NbIrGe [Pnma], neutral Nb vacancy | r²SCAN | change of the net moment by a vacancy: 0.00 μB
Al<sub>4</sub>NiZnO<sub>8</sub> [F-43m], V<sub>O</sub><sup>×</sup> defect | r²SCAN | change of the net moment by a vacancy: 0.00 μB
TaN [P-62m], V<sub>N</sub><sup>×</sup> defect | r²SCAN | change of the net moment by a vacancy: 0.00 μB
Ga<sub>2</sub>Mg<sub>2</sub>SrN<sub>4</sub> [Cm], V<sub>Ga</sub><sup>×</sup> defect | r²SCAN | change of the net moment by a vacancy: 1 μB